Computed values

Q: What does r2SCAN give for orthorhombic Th3Cd2C (Cmmm)?
A: The atomic volume is 25.6 Å³ per atom.

Q: What does HSE06 give for rhombohedral HgIn4As4Se (R3m)?
A: The calculated bandgap energy is 0.30 eV.

Q: What does PBEsol give for a (001) slab of tetragonal LaAgIn5 (P4/mmm)?
A: The surface energy is 0.80 J m⁻².

Q: What does G0W0@r2SCAN (with r2SCAN's spin-orbit coupling added) give for rhombohedral MgZnTeSe (R3m)?
A: The calculated direct QP gap (G₀W₀+SOC) is 2.77 eV and the calculated difference between the direct and fundamental band gaps (G0W0+SOC) is 0.00 eV.

Q: What does G0W0@r2SCAN (with r2SCAN's spin-orbit coupling added) give for orthorhombic LiCaBi (Pnma)?
A: The calculated direct QP gap (G₀W₀+SOC) is 1.04 eV and the calculated difference between the direct and fundamental band gaps (G0W0+SOC) is 0.02 eV.

Task: estimate the r2SCAN, from the Fermi surface result for orthorhombic Hf3C2O (Immm).
Answer: directionally averaged Drude plasma energy 6.16 eV

Task: estimate the Boltzmann equation in r2SCAN+U, with Ca's mass set to 24.3 result for trigonal Ca2VO3 (P-3m1) (temperature: 300, grain: 20, mass of: Ca, mass: 24.3) (remark: without scattering by spins).
Answer: lattice thermal conductivity along the b axis at room temperature (BTE, r2SCAN+U) with the atomic mass of one element modified 32.12 W/(m K), r²SCAN+U Boltzmann transport lattice thermal conductivity κ_lat along c at room temperature with one element assigned a different mass 20.29 W/(m K) and orientation-averaged lattice thermal conductivity κ_lat with boundary scattering in 20 nm grains and a modified mass for one element (r²SCAN+U, BTE, T = 300 K) 10.71 W/(m K)

Task: estimate the r2SCAN result for a (032) slab of monoclinic Ag2HgGeS4 (Pc) (remark: perhaps lowered by a distortion).
Answer: surface energy 0.27 J m⁻²

Q: What does Boltzmann equation in PET-MAD, on a structure that the potential relaxed and DFT didn't give for stannite Cu2ZnGeS4 (temperature: 300)?
A: The average lattice thermal conductivity at room temperature from the Boltzmann transport equation with a machine-learned potential is 7.50 W/(m K), the largest principal value of the lattice thermal conductivity tensor at room temperature (machine learning interatomic potential, phonon BTE) is 7.60 W/(m K), the smallest principal value of the MLIP-based BTE lattice thermal conductivity tensor at room temperature is 7.30 W/(m K), the lattice thermal conductivity anisotropy ratio κ_max/κ_min at room temperature (BTE, machine-learned potential) is 1.04, the orientation-averaged phonon thermal conductivity at room temperature excluding phonon-isotope scattering (BTE with MLIP force constants) is 7.58 W/(m K) and the mode-averaged relative phonon linewidth ⟨Γ/ω⟩ (MLFF + BTE, 300 K) is 2.76 %.

Q: What does r2SCANh give for α-Y2TiO5?
A: The atomic volume is 13.3 Å³ per atom.

Q: What does perturbation theory (r2SCAN) give for L-Mg2NF?
A: The AMSET input high-frequency relative permittivity is 3.4.

Q: What does HSE06 give for SrHf(BO3)2 (R-3)?
A: The calculated bandgap energy is 7.09 eV.